First-principles data

Mg2Ni3Ga (R-3m) was studied in r²SCAN, where its crystal density equals 6.02 g/cm³, its decomposition energy (negative if stable) equals -37 meV per atom, its cohesive energy (E_coh) equals 3.70 eV per atom and its density of states at the Fermi energy equals 0.38 per eV per atom. PrClF2 (P21/m) was studied in r²SCAN+rVV10, where its ΔEf equals -3.90 eV per atom. CoAl3O6 (Ia-3) was studied in HSE06, where its calculated Eg equals 4.37 eV. Ta13O33 (C2/m) was studied in r²SCAN, where its calculated Eg equals 0.00 eV. Within r²SCAN+rVV10, GaCl2F (Immm) is found to have a cell volume per atom of 18.9 Å³ per atom. Within r²SCAN, HfGe2 (I41/amd) is found to have a net magnetic moment μ of 0.00 Bohr magnetons per atom. MgAu2InSn2 (P-4m2) was studied in r²SCAN, where its crystal density equals 9.19 g/cm³, its decomposition energy (negative if stable) equals 2 meV per atom, its cohesive energy (E_coh) equals 3.25 eV per atom and its density of states at the Fermi energy equals 0.27 per eV per atom. Within r²SCAN, Ca3Nb4O12Cl2 (C2/c) is found to have a net magnetic moment μ of 0.00 Bohr magnetons per atom. Within r²SCAN, V3Ni10Al (C2/m) is found to have a crystal density of 8.24 g/cm³, a decomposition energy (negative if stable) of 42 meV per atom, a cohesive energy (E_coh) of 4.84 eV per atom and a density of states at the Fermi energy of 0.56 per eV per atom. Within HSE06, LiGa3Te5 (P213) is found to have a calculated Eg^dir of 1.89 eV. Within HSE06, W3Ga2Si4 (I4/mmm) is found to have a calculated Eg of 0.00 eV. Sc2VRe3 (R-3m) was studied in r²SCAN, where its crystal density equals 11.46 g/cm³, its decomposition energy (negative if stable) equals -7 meV per atom, its cohesive energy (E_coh) equals 6.24 eV per atom and its density of states at the Fermi energy equals 0.58 per eV per atom. Within HSE06, Pd2SeI2 (I41/amd) is found to have a calculated Eg^dir of 1.77 eV, a calculated band-gap energy (incl. SOC) of 1.54 eV, a crystal density of 5.17 g/cm³ and a decomposition energy (negative if stable) of -5 meV per atom. Within r²SCAN, ZrAl4C4 (P-3m1) is found to have a crystal density of 3.86 g/cm³, a cohesive energy (E_coh) of 6.00 eV per atom and a density of states at the Fermi energy of 0.078 per eV per atom. a SrCaGe(101) slab (Pnma) was studied in r²SCAN+rVV10, where its surface energy σ equals 0.84 J/m². a Zr33PdAu11C30(0001) slab (P3) was studied in RPBE, where its OH adsorption energy (RPBE) equals 1.23 eV. K3AgSn3Se8 (P4/nbm) was studied in r²SCAN+rVV10, where its shear elastic modulus equals 13 GPa and its tensile modulus equals 32 GPa. Within r²SCAN, the neutral Va_{O} defect in PaVO5 (Pbcm) (O-rich conditions) is found to have a defect formation enthalpy ΔHf of 1.97 eV. Mg2Mo2C (P-3m1) was studied in r²SCAN-L, where its crystal density equals 5.32 g/cm³. a Na14Tl(101) slab (P42/mnm) was studied in r²SCAN, where its work function φ equals 2.67 eV. Within r²SCAN, TaVNiPt5 (P4/mmm) is found to have a crystal density of 17.80 g/cm³, a cohesive energy (E_coh) of 6.30 eV per atom and a density of states at the Fermi energy of 0.303 per eV per atom. Within r²SCAN+rVV10, a LuCdAsSe(21-30) slab (P63mc) is found to have a surface energy σ of 0.77 J/m². a Ti3W3Be4Si2(311) slab (Amm2) was studied in r²SCAN, where its surface energy σ equals 2.78 J/m². Within r²SCAN, Ba2PtAu2 (Cmce) is found to have a crystal density of 10.49 g/cm³, a decomposition energy (negative if stable) of 126 meV per atom, a cohesive energy (E_coh) of 4.04 eV per atom and a density of states at the Fermi energy of 0.50 per eV per atom. Within r²SCAN+rVV10, Ag2ZnSiSe4 (Pc) is found to have a calculated Eg of 1.50 eV. a Cs6LiGa4NbS12(100) slab (C2) was studied in r²SCAN, where its surface energy σ equals 0.23 J/m². Within GGA-PBEsol, Ta2W4Mo3 (P4/nmm) is found to have a crystal density of 16.06 g/cm³, a decomposition energy (negative if stable) of -5 meV per atom and a density of states at the Fermi energy of 0.33 per eV per atom. Within r²SCAN+rVV10, Hg13Te12 (P-42m) (ISPIN = 1) is found to have a crystal density of 8.04 g/cm³, a cohesive energy (E_coh) of 1.68 eV per atom and a density of states at the Fermi energy of 0.092 per eV per atom. Within r²SCAN+rVV10, alpha-Na2S2 (P-62m) is found to have a ΔEf of -1.02 eV per atom. When it is measured, the formation enthalpy is -397 kJ/mol (298 K). Within r²SCAN+rVV10, the (111) surface of WCoP (Pnma) (no spin) is found to have a surface energy σ of 2.54 J/m². Within r²SCAN+rVV10, TlSnNb2S4 (P-6m2) is found to have a bulk elastic modulus of 79 GPa. Within r²SCAN, brannerite-type MgV2O6 is found to have a bulk elastic modulus of 59 GPa.